First-principles data

FeCs₅O₄ [P2₁/c, monoclinic] by r2SCAN+U+rVV10 shifted to the HSE06 gap -> direct absorption edge (α = 1 μm⁻¹) 3.15 eV, calculated energy difference ΔE (absorption onset minus band gap) 0.18 eV, direct absorption edge (α = 10 μm⁻¹) 4.21 eV, direct contribution to the absorption coefficient at 589 nm 0.00 per μm, maximum theoretical PV efficiency for a 0.5-micrometer-thick absorber (direct absorption only) 3.0 %
Rb₄GeSiO₆ [Cm, monoclinic] by DFT-r2SCAN -> conduction-band effective mass 0.46 mₑ
UPb₂Cs₂Te₆ [C2/m, monoclinic] by r2SCAN+rVV10 -> closest U–Te contact distance 2.93 Å, closest Pb–Te contact distance 3.22 Å, closest Cs–Te contact distance 3.78 Å
Pt₄Pd₇Rh [P-3m1, trigonal] by DFT-r2SCAN -> DOS at E_F 1.57 per eV per atom